Calculated properties

Crystal; Case; Functional; Remark; Result
loss of one H atom from adsorbed H2O to the Ru(10-11) surface, leaving OH* and H*; -; r2SCAN+rVV10//rev-vdW-DF2; not checked against measurements; reaction energy (each species adsorbed separately) -0.97 eV
bare Mo(110); reaction butanal → C4H7O* + H* (by C-H scission), 1.12 nm² cell; RPBE//r2SCAN+rVV10; not checked against measurements; reaction energy (from the separated reactants to the adsorbed products) -1.08 eV
a-SiO2 (4.1 OH/nm²); "reaction O-[C4H12NSi]* + Hf(OiPr)4 → O-Hf(OiPr)3* + [C4H12NSi]OiPr (Hf(OiPr)4 = tetraisopropoxohafnium) at a full inhibitor layer of bis(dimethylamino)dimethylsilane (bound by SiMe2(NMe2)2 + H* → SiC4H12N* + C2H7N; 2.1 per nm²), less one molecule per cell,, 1.45 nm² cell"; optB88-vdW//r2SCAN+rVV10; "not checked against measurements; one patch of a glass that a learned potential made; the reference layer relaxed to a lower form; the slab has a lower form"; "reaction energy (from the separated reactants to the adsorbed products) -1.36 eV; reaction energy (from the separated reactants to the separated products) -0.08 eV"
amorphous HfO2 with 6.7 OH per nm²; "reaction Hthd → thd* + H* (by O-H scission; Hthd = 2,2,6,6-tetramethyl-3,5-heptanedione (enol)), 2.39 nm² cell"; r2SCAN+rVV10; "not checked against measurements; one patch of a glass that a learned potential made; other bonds change too"; reaction energy (from the separated reactants to the adsorbed products) -1.81 eV